DFT results

RbH2SI (space group Pmma) by r2SCAN -> mean electronic dielectric constant ε_∞ 2.491, isotropically averaged refractive index n(λ → ∞) 1.579
LiCdInSe3 (space group Cm), -1.2% biaxial strain in the (001) plane by PBEsol (remark: doubtful) -> mean electronic dielectric constant ε_∞ 6.647, isotropically averaged refractive index n(λ → ∞) 2.578
BeZn2CdSe4 (space group P-42m) by r²SCAN+D4 -> mean electronic dielectric constant ε_∞ 6.232, isotropically averaged refractive index n(λ → ∞) 2.496
AsSeBr (space group P3m1) by HLE16 -> mean electronic dielectric constant ε_∞ 9.645, isotropically averaged refractive index n(λ → ∞) 3.106
Ba3Sc4O9 (space group R-3), +4.5% biaxial strain in the (11-20) plane, other dimensions held by r2SCAN -> mean electronic dielectric constant ε_∞ 4.263, isotropically averaged refractive index n(λ → ∞) 2.065
cubic pyrochlore calcium pyrotantalate by LDA -> mean electronic dielectric constant ε_∞ 5.006, isotropically averaged refractive index n(λ → ∞) 2.237, n_e − n_o 0.000
AuCu2VSe4 (space group P-42m) by PBEsol (remark: doubtful) -> mean electronic dielectric constant ε_∞ 9.313, mean phonon thermal conductivity κ_ph at a temperature of 300 K 3.597 W m⁻¹ K⁻¹, κ_ph(300 K) perpendicular to the c axis 3.677 W m⁻¹ K⁻¹, κ_L along the c axis at 300 K 3.438 W m⁻¹ K⁻¹, average κ_L at 300 K (isotopically pure) 3.623 W m⁻¹ K⁻¹, isotropically averaged refractive index n(λ → ∞) 3.052
HgTl2Cl2 (space group I4/mmm) by LDA -> mean electronic dielectric constant ε_∞ 4.411, isotropically averaged refractive index n(λ → ∞) 2.100